{"compound": "α-Ti", "space_group": "P63/mmc", "method": "PBEsol", "ρ0λ within the basal plane [10⁻¹⁶ Ω m²]": 12.39, "c-axis resistivity scaling figure of merit (ρ0λ) [10⁻¹⁶ Ω m²]": 9.847}